DFT results

compound; space group; functional; result
C16H20B2N2; P21/c; G0W0 with the Bethe-Salpeter equation (from r2SCAN); "lowest direct excitonic transition energy from G₀W₀ and the Bethe–Salpeter equation 2.85 eV; computed Eb of the optical-gap exciton 0.81 eV"
SrZn2O3; Imm2; r2SCAN, of the electrons alone, at long wavelengths; "refractive index anisotropy (Δn) 0.014; RI 1.985"